Simulation summary

Calculations on crystalline VYN2 on amorphous HfSiO4 with 2 O/nm² between them with r²SCAN (remark: a learned potential made the glass; this method failed its lab check) yield a Φm,eff of 3.681 eV. Calculations on Sn (100) bonded to Pd₂Si (101̄1) with r²SCAN+rVV10 yield an interfacial cleavage energy of 1.85 J/m², a min(W_sep, 2γ_metal) of 1.19 J/m², a contact angle of 0 degrees and a metal–substrate distance of 1.70 Å.